DFT results

amorphous Al2O3 surface bearing 7.2 OH groups per nm², reaction O-H* + SiMe2(nOct)(NMe2) → O-SiMe2(nOct)* + HNMe2 (SiMe2(nOct)(NMe2) = (dimethylamino)dimethyl(octyl)silane), 2.22 nm² supercell | HSE06-D3(BJ)//r2SCAN+rVV10 (remark: not checked against measurements; one patch of a glass that a learned potential made; the slab has a lower form) | reaction energy (from the separated reactants to the adsorbed products): -1.72 eV | reaction energy (from the separated reactants to the separated products): -1.22 eV | reaction energy (from the separated reactants to the separated products, with the surface annealed): -1.41 eV | desorption energy of the gaseous product: 0.51 eV